{"compound": "MgZn6O7", "space_group": "Imm2", "method": "MACE-MPA-0 (machine-learned potential)", "G_VRH [GPa]": 42.34, "Hill-averaged Young's modulus [GPa]": 114.4, "polycrystalline Poisson's ratio ν (Hill average)": 0.351, "longitudinal sound speed in the polycrystalline material [km/s]": 6.032, "shear sound speed (polycrystalline) [km/s]": 2.892, "Debye temperature ΘD from the average sound velocity [K]": 418.5}